First-principles data

r2SCAN gives a neutral tantalum-on-tungsten antisite defect (Ta_W) in orthorhombic C4 Ta2 Ti1 W1 (Cmmm) (32-atom cell, from the pure elements) a formation enthalpy of -1.7 eV. HISS predicts that a neutral missing sulfur atom (v_S) in orthorhombic Rb2 S4 Zn3 (Ibam) (36-atom cell) has a theoretical widest DOS gap near the Fermi level EF of 3.500 eV and a theoretical energy gap between occupied and unoccupied states of 3.500 eV. PBEsol+DMFT predicts that a neutral missing aluminum atom (v_Al) in cubic Al1 Co1 Mn1 Pt1 (F-43m) (32-atom cell) has a largest long-lived d-shell local moment in the paramagnetic state of 3.775 μ_B and a largest instantaneous d-shell moment m_inst of 3.899 μ_B. HISS predicts that bismuth substituting for antimony (Bi_Sb) (5-fold site) in tetragonal La2 Rh4 Sb3 Zr1 (P-4m2) (1 in 9) has a DOS within ~0.4 eV of EF of 0.432 states/eV per atom. r2SCAN+rVV10 predicts that KMnCO3F (P-6c2) (remark: not the ground state) has a largest local magnetic moment (spin contribution) of 4.357 μ_B. r2SCAN+SOC gives monoclinic N12 Nb3 Ta5 (Pm) (remark: doubtful: it includes the strain energy of another functional's geometry) a formation energy per atom of -1.2 eV per atom. r2SCAN+rVV10 predicts that lead substituting for aluminum (Pb_Al) (site 1 of 2) in monoclinic Al4 O7 Sr1 (C2/c) (1 in 16) has a net μ_spin per cell of 1 μ_B and a largest local magnetic moment (spin contribution) of 0.257 μ_B. LDA gives silicon substituting for ruthenium (Si_Ru) in tetragonal Al3 Ru2 (I4/mmm) (1 in 10) (remark: doubtful: it includes the strain energy of another functional's geometry) an energy of substitution of 2.1 eV. r2SCAN gives Ga2Al3P4Sb (Imm2) a length of lattice vector a of 3.963 angstrom, a unit-cell parameter b of 3.963 angstrom and a lattice constant c of 28.01 angstrom. PET-OMat-S (machine-learned potential) predicts that the (100) facet of tetragonal Cl1 Pr1 Te1 (P4/nmm) (4.4 Å film) has a surface formation energy of 0.2 J/m². HSE06 predicts that a neutral P vacancy in YRh5SnP2 (P4/mmm) (36-atom cell, from the pure elements) (remark: doubtful: it includes the strain energy of another functional's geometry) has a formation enthalpy of 4.5 eV. HSE06 predicts that a two-dimensional crystal of monoclinic Mo1 S1 Se3 W1 (P2_1/m) (1 layer) has a theoretical Eg^dir of 2.037 eV. r2SCAN gives the (11-20) facet of rhombohedral Ni3 Pt1 Sc4 (R-3m) (4.5 Å film) a surface formation energy of 1.3 J/m². PBEsol predicts that a slab model of the (10-10) surface of Al1 Co3 Sc2 (about 9 Å thick (on the ordered crystal's own axes)) has a DOS within ~0.2 eV of EF of 1.215 states/eV per atom, a DOS spin polarization near EF of -17.48 % and a largest local magnetic moment (spin contribution) of 0.939 μ_B. r2SCAN+rVV10 predicts that the (11-20) facet of trigonal F6 Ga1 Ni1 Tl1 (P312) (5.2 Å film) has a net magnetic moment μ of 0.2 Bohr magnetons per atom. PET-MAD-S 1.6 (machine-learned potential) gives the (110) surface of TiWB2 (Amm2) (4.4 Å film) a surface formation energy of 3.4 J/m². HSE06 gives tetragonal Cl4 La3 Nd1 Te4 (I4mm) a largest local magnetic moment (spin contribution) of 2.851 μ_B. PET-OMat-S (machine-learned potential) gives a neutral nitrogen interstitial defect (N_i) in trigonal H3 Np1 (P-3m1) (48-atom cell, H-rich) a formation enthalpy of -2.0 eV. MS1 predicts that the (101) facet of tetragonal Ag2 Cu3 (P4/mmm) (8.3 Å film) (remark: doubtful) has a DOS within ~0.2 eV of EF of 0.333 states/eV per atom. r2SCAN gives A15 Nb3Te a DOS within ~0.4 eV of EF of 0.485 states/eV per atom, a modulus of rigidity (Hill average) of 93.56 GPa, a Hill-averaged Young's modulus of 238.3 GPa, a C11 of 322.4 GPa, a C12 of 102.1 GPa and a C44 of 83.88 GPa. MACE-MPA-0 (machine-learned potential) predicts that orthorhombic Dy1 Ni1 Si2 (Cmcm) (remark: not the ground state) has an average volume per atom of 16 A^3/atom. LDA predicts that arsenic substituting for sulfur (As_S) in orthorhombic H1 K1 S1 (Cmcm) (1 in 8) has a net μ_spin per cell of 1 μ_B and a largest local magnetic moment (spin contribution) of 0.681 μ_B. HSE06 predicts that B substituting for C in Hf2ZrC2 (R-3m) (1 in 14) has a DOS within ~0.4 eV of EF of 0.380 states/eV per atom. optB86b-vdW predicts that MnCo2Ge (Fm-3m) has a DOS within ~0.4 eV of EF of 0.409 states/eV per atom and a largest local magnetic moment (spin contribution) of 2.983 μ_B. Experiment gives it an ordered moment of 3.61 μB (for Mn, spin moment, neutron scattering).